Computed values

LDA predicts that β1-Ni3Si (+2% biaxial strain in the (110) plane) has a cell volume per atom of 10 Å³ per atom. PBEsol predicts that V4NO (I41md) has a cell volume per atom of 10 Å³ per atom. PBEsol gives WC-type VC a compression modulus of 290 GPa. PET-OMat-S+D3(BJ) (machine-learned potential) predicts that RbLiSe (P4/nmm, no. 129) (+2.4% uniaxial strain along [100], other dimensions held) has a softest optical mode frequency at q = 0 (negative if unstable) of 69.41 1/cm. LDA gives Pd4Ag2ZnHg (P4/mmm, no. 123) a heat of formation of -0.3 eV per atom. PBEsol gives IrCu11 (C2/m) a density of states N(E) averaged over approximately EF ± 0.4 eV of 0.395 states/eV per atom, a GH of 60.22 GPa, an E_Hill of 162.8 GPa, a Poisson's ratio (Voigt–Reuss–Hill average) of 0.351, a polycrystalline P-wave velocity of 4.973 km s⁻¹ and a polycrystalline transverse sound velocity of 2.381 km s⁻¹. r2SCAN gives TiTaO4 (P2/c, no. 13) a cell volume per atom of 11 Å³ per atom. PET-OMat-S (machine-learned potential) predicts that KScTe4 (P4/nbm, no. 125) has a GH of 16.17 GPa, an E_Hill of 40.62 GPa, a stiffness matrix element C11 of 62.48 GPa, a stiffness matrix element C12 of 33.71 GPa, a stiffness matrix element C13 of 11.18 GPa and a stiffness matrix element C33 of 34.36 GPa.